r2SCAN predicts that a free-standing 0.72 nm thick (100) film of NiAl (Pm-3m) (5 atomic layers, both faces Al-terminated, with 6.1 Cl atoms/nm² adsorbed in an ordered layer on the top face, 300 K, current along [011]) (remark: not checked against measurements; for the clean film: a slightly lower magnetic state may exist) has a ballistic conductance normalised by that of the bare film for the same transport direction of 0.659.

PBEsol + non-self-consistent spin-orbit coupling on rescaled r²SCAN geometries gives a substrate-free layer, 0.68 nm thick, parallel to the (110) plane of iridium (Fm-3m) (5 atomic planes, ordered array of 9.5 O adatoms per nm² on the upper surface, at 300 K, current flow in the [1-10] direction) (remark: not checked against measurements; for the clean film: functionals differ widely on its moments) a ballistic conductance normalised by that of the bare film for the same transport direction of 0.852.

PBEsol + non-self-consistent spin-orbit coupling on rescaled r²SCAN geometries predicts that a substrate-free layer, 0.8 nm thick, parallel to the (0001) plane of molybdenum phosphide (P-6m2) (5 atomic layers, Mo-terminated on both sides, ordered Cl adlayer of 5.5 atoms/nm² on the top surface, T = 300 K, transport along [11-20]) (remark: not checked against measurements; the adsorbed atoms are so close that they probably repel and overlap; for the clean film: functionals differ widely on its moments) has a ballistic conductance normalised by that of the bare film for the same transport direction of 0.701.

PBEsol on rescaled r²SCAN geometries predicts that a substrate-free layer, 0.63 nm thick, parallel to the (100) plane of molybdenum (Im-3m) (4 atomic planes, ordered array of 10.1 H adatoms per nm² on the upper surface, at 300 K, current flow in the [001] direction) (remark: not checked against measurements; for the clean film: functionals differ widely on its moments) has a ballistic conductance normalised by that of the bare film for the same transport direction of 0.813.